| formula | space group | functional | largest atomic moment [μB] | magnetisation [T] |
|---|---|---|---|---|
| KMnCrSe2 | Cccm | r2SCAN | 4.00 | 0.00 |